First-principles data

At the r²SCAN's bands fitted to HSE06's (with spin-orbit coupling) level, the magnesium nickel oxide Mg2Ni3O8 (P6_3mc) (temperature: 600, bands: hse06, doping: 21) shows a HSE06+SOC band gap of the bands used (negative for band overlap) of 2.06 eV.
According to r²SCAN's bands fitted to HSE06's (with spin-orbit coupling), BiSSbSe3 (Cm) (temperature: 600, bands: hse06, doping: 19) has a HSE06+SOC band gap of the bands used (negative for band overlap) of 1.04 eV.
According to r²SCAN's bands fitted to HSE06's (with spin-orbit coupling), delafossite CoCuO2 (R-3m) (temperature: 600, bands: hse06, doping: 21) has a HSE06+SOC band gap of the bands used (negative for band overlap) of 2.43 eV.
At the r²SCAN's bands fitted to HSE06's (with spin-orbit coupling) level, Cs4AuCl3 (Im-3m) (temperature: 600, bands: hse06, doping: 21) shows a HSE06+SOC band gap of the bands used (negative for band overlap) of 3.48 eV.
According to r²SCAN's bands fitted to HSE06's (with spin-orbit coupling), the rubidium indium tin germanide RbInSn3Ge2 (Cmc2_1) (temperature: 300, bands: hse06, doping: 19) has a HSE06+SOC band gap of the bands used (negative for band overlap) of 0.14 eV.
According to r²SCAN's bands fitted to HSE06's (with spin-orbit coupling), KCuO (Cmcm) (temperature: 600, bands: hse06, doping: 21) has a HSE06+SOC band gap of the bands used (negative for band overlap) of 2.38 eV.